DFT results

| crystal | system | theory | remark | core-level Rh 3d5/2 binding energy (from the Fermi level, calibrated to one measured line) [eV] | core-level Rh 3d5/2 binding-energy shift (relative to the substrate's own line) [eV] |
|---|---|---|---|---|---|
| adsorbate-free Rh(111) | surface Rh atom (bonded to 9 Rh, and to Cl of the adsorbate; 0.1 Å above the adsorbate-free surface's top heavy atom; one of 7 alike) beside the adsorbed product of the step WCl4* → WCl3* + Cl* (earlier: WCl5 dissociates at its bond to Cl), coverage 1.01 per nm² | PBEsol ΔSCF on r2SCAN+rVV10 geometries | its lab check passed, but had no case like this; the product may have lower forms | 306.91 | -0.31 |